Crystal	Case	Theory	Remark	Common logarithm of the rate constant in s⁻¹ for the adsorbed reactant to cross the barrier at 800 °C	Common logarithm of the rate constant in s⁻¹ for the adsorbed reactant to cross the barrier at 1000 °C
H-covered Si(001)-2×1, strained by −1.5% in its plane	reaction Ge2H6(g) + H* → GeH3* + GeH4(g) (exchange with a surface group; the molecule's Ge atom gives one of its own H atoms to the leaving group, and takes the surface's) at a surface Si atom, 2.29 nm² cell	transition-state theory on HSE06-D3(BJ)//r²SCAN+rVV10	not checked against measurements	4.9	6.3